Simulation summary

DFT (PBE) predicts that a neutral Zr vacancy (site 2 of 2) in HfZr3O8 (Pmm2) (24-atom cell) has a net μ_spin per cell of 4 Bohr magnetons and a largest atomic spin magnetic moment of 0.581 Bohr magnetons.
MEAM (force field) gives MnFe₂Co (#10) a compression modulus of 181 GPa.
MACE-MPA-0 (machine-learned potential) gives the HfTaC₂ (11-20) surface (#166) (6.4 Å film) a surface energy γ of 2.98 J m⁻².
PW91 gives the TiNbRu₂ (1 1 0) surface (#123) (6.5 Å film) (remark: doubtful: it includes the strain energy of another functional's geometry) a surface energy γ of 2.19 J m⁻².
DFT (PBEsol) gives the point defect Bi_Si (site 3 of 3) in ordered Sn₀.₂Si₀.₃Ge₀.₅ (#8) (1 in 9) a unit cell dimension a of 7.188 angstrom, a cell parameter along the b axis of 4.142 angstrom, a unit-cell edge length c of 16.89 angstrom, a mean dopant-site bond length (CN = 4) of 2.757 angstrom and a volume change per atom of 2.932 %.
DFT-LDA predicts that the beta-MoNi₄ (0 0 1) surface (7.0 Å film) (remark: doubtful: it includes the strain energy of another functional's geometry) has a surface energy γ of 3.14 J m⁻².
hybrid DFT (HSE06) predicts that ordered W₀.₅Mo₀.₅Te₂ (#59) has a calculated E_gap of 1.18 eV.
DFT (PBEsol) predicts that the (110) surface of TaNb3 (Fm-3m) (11.6 Å film) has a workfunction of 4.69 eV.
MACE-MPA-0+D3(BJ) (machine-learned potential) predicts that MgCuO₂ (#11) has a compression modulus of 129 GPa.
DFT-LDA predicts that a 2D slab of ordered SnPtSe₃.₅S₀.₅ (remark: doubtful: the reference from which the result counts may be unsound) has an E_vac − E_VBM of 5.54 eV.
DFT (PBE) gives the Ta₂NbGe₆ (0 0 1) surface (#21) (6.8 Å film) a surface energy γ of 1.81 J m⁻².
DFT (r2SCAN) gives a neutral Al-on-Ga antisite in Ga2AlAs3 (Cm) (30-atom cell, from the pure elements) a defect formation energy of -0.34 eV.
SevenNet-0 (machine-learned potential) predicts that Si₂CGe (#156) has a formation energy from the elements of 0.38 eV/atom.
PBE+D3(BJ) gives Bi₃SbTe₆ (#8) a formation energy from the elements of -0.20 eV/atom.
WC predicts that post-perovskite sodium magnesium fluoride has a calculated largest energy gap near the Fermi level of 6.731 eV and a calculated E_LUMO − E_HOMO of 6.731 eV.
DFT (PBE) predicts that the 2-manganese tetraphosphide (0 1 0) surface (#2) (21.4 Å film) (remark: doubtful) has a workfunction of 5.01 eV.
DFT (PBEsol) gives the point defect V_O⁰ in anatase hafnium dioxide (30-atom cell) an average outward displacement of the defect's nearest neighbors of -0.010 angstrom and a maximum displacement of a host atom from its unrelaxed position of 0.041 angstrom.
PBEsol+D3(BJ) gives ordered Sn₀.₂₅Si₀.₇₅C (#215) a formation energy from the elements of 0.06 eV/atom.
DFT (PBE) gives the (001) surface of NaH (Fm-3m) (7.2 Å film) an E_vac − E_VBM of 4.17 eV.
DFT (PBE) predicts that NbPt₂Al₃ (#26) has a calculated E_gap of 0.00 eV.
When CdTe (phase not stated) is measured, the ionisation energy is 5.78 eV (photothreshold). revPBE+D3(BJ) predicts that the wurtzite cadmium telluride (11-20) surface (9.2 Å film) has an E_vac − E_VBM of 5.31 eV.
DFT (r2SCAN) gives a 2D slab of ordered Hf₀.₇₅Zr₀.₂₅Se₀.₂₅S₁.₇₅ a formation energy from the elements of -1.78 eV/atom.
DFT (PBE) predicts that the point defect V_Hf⁰ in cubic perovskite barium hafnium sulfide (40-atom cell) has an average outward displacement of the defect's nearest neighbors of 0.018 angstrom and a maximum displacement of a host atom from its unrelaxed position of 0.252 angstrom.
DFT (PBE) gives the point defect V_Si⁰ in FeSi-type ruthenium monosilicide (32-atom cell, Ru-rich) (remark: doubtful: it includes the strain energy of another functional's geometry) a defect formation energy of 1.29 eV.